| Compound | Symmetry | System | Functional | Remark | Electron affinity [eV] | expt. |
|---|---|---|---|---|---|---|
| MoSeTe | R3m | sheet, 3 layers | optB88-vdW | doubtful | 3.67 | - |
| PbSnS2 | R-3m | (10-10) surface, 8.3 Å film | HSE06@PBE | - | 3.92 | - |
| beta-NaFeO2-type LiInSe<sub>2</sub>(010) slab | - | thickness t = 8.6 Å | DFT-PBE | - | 4.17 | - |
| Ga2In3As5 | R3m | (11-20) surface, 6.3 Å film | HSE06+D4 | - | 4.37 | - |
| orthorhombic Cu<sub>2</sub>WP<sub>2</sub>Cl<sub>2</sub> | Fmm2 | nanosheet, number of layers: 1 | PBE+D3(BJ) | doubtful | 3.77 | - |
| tetragonal Sr<sub>2</sub>ZrTiO<sub>6</sub>(100) slab | I4/m | thickness t = 5.6 Å | r2SCAN+D3(BJ)-ATM | - | 1.59 | - |
| tetragonal HfGeO<sub>4</sub>(100) slab | I-4m2 | thickness t = 7.7 Å | HSE06@PBE | - | 3.72 | - |
| cubic Ba<sub>2</sub>AgSb(110) slab | Fm-3m | thickness t = 11.8 Å | PBE+D3(BJ) | - | 2.14 | - |
| orthorhombic BaZnF<sub>4</sub>(010) slab | Cmc2<sub>1</sub> | thickness t = 7.3 Å | DFT-PBEsol | - | 2.70 | - |
| trigonal Al<sub>3</sub>As<sub>2</sub>Sb(11-20) slab | P3m1 | thickness t = 4.1 Å | HSE06@PBE | - | 3.42 | - |
| rhombohedral Cd<sub>2</sub>SSe(11-20) slab | R3m | thickness t = 8.6 Å | r2SCAN+rVV10 | - | 4.28 | - |
| monoclinic Ga<sub>3</sub>AlP<sub>2</sub>As<sub>2</sub>(010) slab | Cm | thickness t = 4.0 Å | DFT-PBE | - | 3.67 | - |
| PVO4 | I-4 | (100) surface, 7.9 Å film | WC | - | 6.30 | - |
| trigonal Mg<sub>2</sub>SSe(11-20) slab | P3m1 | thickness t = 6.2 Å | r2SCAN+D3(BJ) | - | 2.83 | - |
| cotunnite-type CaH<sub>2</sub>(010) slab | - | thickness t = 7.1 Å | DFT-r2SCAN | - | 1.09 | - |
| trigonal Li<sub>2</sub>SnN<sub>2</sub>(10-11) slab | P-3m1 | thickness t = 7.6 Å | revTPSS | - | 2.61 | - |
| GeBiSbTe4 | - | isolated sheet | SCAN | doubtful | 4.18 | - |
| BiSbTe3 | R3m | sheet, 2 layers | PBE+D3(BJ) | doubtful | 4.38 | - |
| trigonal MgHg<sub>2</sub>S<sub>2</sub>Se(11-20) slab | P3m1 | thickness t = 4.2 Å | DFT-HSE06 | - | 3.28 | - |
| Li2CaSiO4 | I-42m | (100) surface, 10.1 Å film | HSE06@PBE | doubtful: the cell may not be fully relaxed | 2.56 | - |
| GeSnO4 | Cmmm | (010) surface, 10.0 Å film | rev-vdW-DF2 | - | 6.34 | - |
| InGaSSe | - | nanosheet | DFT-PBEsol | - | 4.47 | - |
| AlSe | C2/m | sheet, 3 layers | r2SCAN+D3(BJ) | - | 3.45 | - |
| tetragonal InAl<sub>2</sub>As<sub>3</sub>(100) slab | I-4m2 | thickness t = 4.1 Å | HSE06@PBE | - | 3.44 | - |
| In2SeS | R3m | sheet, 2 layers | DFT (LDA) | doubtful | 4.87 | - |
| Ge4STeSe2 | - | sheet | revTPSS | doubtful | 3.27 | - |
| 1T-HfS<sub>2</sub> | P-3m1 | nanosheet, 5-layer stack | vdW-DF2 | - | 5.40 | - |
| monoclinic Hf<sub>2</sub>S<sub>3</sub>Se | Cm | nanosheet, 2-layer stack | r2SCAN+D3(BJ)+SOC | - | 5.09 | - |
| sphalerite-type CdSe(110) slab | - | thickness t = 6.5 Å | HSE06@PBE | - | 3.86 | CdSe (hexagonal, P63mc): electron affinity = 4.95 eV |
| cubic BaCl2 | Fm-3m | (110) surface, 7.7 Å film | DFT-r2SCAN | - | 0.95 | - |
| rock-salt CsI(001) slab | - | thickness t = 7.6 Å | DFT-r2SCAN | - | 1.00 | CsI (Pm-3m): electron affinity = 0.1 eV |
| Ga2TeSe | P63mc | sheet, 4 layers | PBE+D3 | doubtful | 3.84 | - |